DFT results

When monoclinic TaNb4Ru5 (P2/m) (+1.6% strain applied along the [001] axis) is calculated with revTPSS, the electronic density of states near the Fermi level (within about 0.2 eV) is 0.667 states/eV per atom.